crystal; system; functional; remark; result
hydroxylated m-ZrO2(-111) slab with 4.5 bridge-bonded OH per nm² of surface; P atom (bonded to 3 H, and to Zr of the surface) of intact adsorbed PH3, 0.75 nm⁻² coverage; r2SCAN+rVV10; -; "interatomic distance between bonded P and H atoms 1.41 angstrom; P–Zr bond length to the surface 2.95 angstrom; z coordinate relative to the highest non-hydrogen atom of the slab without adsorbate 1.3 angstrom"
amorphous In-Ga-Zn-O (In:Ga:Zn = 3:1:2); "O atom (bonded to 1 In, 1 Ga and 2 Zn; 3.97 Å from the defect) at an O vacancy with one H 3.6 Å away (charge -1; as H on metal; the missing O was bonded to 3 In and 1 Ga; the metals nearest to the vacant site are Zn at 1.5 Å, Ga at 1.6 Å, In at 2.5 Å, Zn at 2.8 Å and Zn at 3.5 Å)"; LAK on r2SCAN geometries; "such values missed their lab check; a learned potential made the glass; it may ionize in a larger cell; metals trap two of the electrons, and in HSE06 such forms are almost never as stable as charge +1"; nuclear quadrupole coupling constant C_Q of ¹⁷O -2.80 MHz